Computed values

Within DFT (r2SCAN), Hf2ZrN in Immm is found to have a density of states within about 0.2 eV of the Fermi level of 0.533 states/eV per atom and a mean Fermi velocity of 3.436 10⁵ m/s.

AlB2Sb3 in P3m1 was studied in rMS-RPBEl, where its density of states within about 0.2 eV of the Fermi level equals 0.071 states/eV per atom.

CoAgSn4 in P4/mmm was studied in TPSS, where its density of states within about 0.2 eV of the Fermi level equals 0.534 states/eV per atom.

Within MS2, GaSbNP in P3m1 is found to have a density of states within about 0.2 eV of the Fermi level of 0.322 states/eV per atom.

Within LAK, YNi2GeP in I4mm is found to have a density of states within about 0.2 eV of the Fermi level of 0.428 states/eV per atom.

Within DFT (r2SCAN), cadmium selenide in Fm-3m (biaxially strained by -1% in the (001) plane) is found to have a density of states within about 0.2 eV of the Fermi level of 0.160 states/eV per atom, a mean Fermi velocity of 3.154 10⁵ m/s, an energy relative to the unstrained cell of 2.283 meV/atom and a mean in-plane stress, positive in tension of -1.409 GPa.

Within DFT (PBEsol), Ni3Sb in P63/mmc is found to have a density of states within about 0.2 eV of the Fermi level of 0.780 states/eV per atom.

CdY2Ag in Fm-3m was studied in N12, where its density of states within about 0.2 eV of the Fermi level equals 0.889 states/eV per atom, its mean Fermi velocity equals 3.580 10⁵ m/s, its shear modulus (Hill average) equals 27.19 GPa, its Young's modulus (Hill average) equals 71.68 GPa, its elastic constant C11 equals 86.95 GPa and its elastic constant C12 equals 55.00 GPa.

AlBNP in Pmm2 (-2.4% uniaxial strain along [001]) was studied in rSCAN, where its density of states within about 0.2 eV of the Fermi level equals 0.146 states/eV per atom.

GaPd2Cu in Fm-3m was studied in DFT (LDA), where its density of states within about 0.2 eV of the Fermi level equals 0.439 states/eV per atom and its mean Fermi velocity equals 6.944 10⁵ m/s.

LaZrNi2Ge2 in P-3m1 was studied in DFT (LDA), where its density of states within about 0.2 eV of the Fermi level equals 0.612 states/eV per atom.

BaAgGa3 in I4mm ((001) in-plane biaxial strain of +2.4%, no out-of-plane cell relaxation) was studied in optB88-vdW, where its density of states within about 0.2 eV of the Fermi level equals 0.466 states/eV per atom, its energy relative to the unstrained cell equals 8.556 meV/atom and its mean in-plane stress, positive in tension equals 2.168 GPa.

ZrWS2Te2 in P3m1 was studied in DFT (r2SCAN), where its density of states within about 0.2 eV of the Fermi level equals 0.296 states/eV per atom.

Within hybrid DFT (HSE06), RhCuTe4 in P2/m (at 2 GPa) is found to have a density of states within about 0.2 eV of the Fermi level of 0.251 states/eV per atom.

Within DFT (PBEsol), Zr2Ag3Ge in Pmm2 is found to have a density of states within about 0.2 eV of the Fermi level of 0.400 states/eV per atom, a shear modulus (Hill average) of 41.98 GPa, a Young's modulus (Hill average) of 113.4 GPa, a Poisson's ratio (Hill average) of 0.350, a longitudinal speed of sound in a polycrystal of 4.514 km/s and a transverse speed of sound in a polycrystal of 2.167 km/s.

Within hybrid DFT (HSE06), LaNi in Cmcm is found to have a density of states within about 0.2 eV of the Fermi level of 0.668 states/eV per atom and a mean Fermi velocity of 4.588 10⁵ m/s.

Ta3TiRh2 in P4mm was studied in DFT (LDA), where its density of states within about 0.2 eV of the Fermi level equals 0.843 states/eV per atom.

Within TPSS, MgTiZn2 in Fm-3m is found to have a density of states within about 0.2 eV of the Fermi level of 0.512 states/eV per atom and a mean Fermi velocity of 3.464 10⁵ m/s.

TiAuIn2 in P4/mmm was studied in r2SCAN+SOC, where its density of states within about 0.2 eV of the Fermi level equals 0.549 states/eV per atom and its mean Fermi velocity equals 4.346 10⁵ m/s.

RuPt in P4/nmm was studied in DFT (LDA), where its density of states within about 0.2 eV of the Fermi level equals 0.828 states/eV per atom and its mean Fermi velocity equals 5.518 10⁵ m/s.

TiCoIrAl in Pmmm was studied in HISS, where its density of states within about 0.2 eV of the Fermi level equals 0.178 states/eV per atom, its spin polarisation near the Fermi level equals 83.74 % and its largest spin moment on one atom equals 1.672 μB.

ScPtGa in P63/mmc (on the lattice of TiPtGa) was studied in BEEF-vdW, where its density of states within about 0.2 eV of the Fermi level equals 0.544 states/eV per atom.

Within TASK, Ti in P6/mmm (+1.5% uniaxial strain along [0001], other dimensions held) is found to have a density of states within about 0.2 eV of the Fermi level of 0.729 states/eV per atom and a mean Fermi velocity of 2.451 10⁵ m/s.

Within rSCAN, nickel disulfide in P-3m1 is found to have a density of states within about 0.2 eV of the Fermi level of 0.400 states/eV per atom and a mean Fermi velocity of 4.028 10⁵ m/s.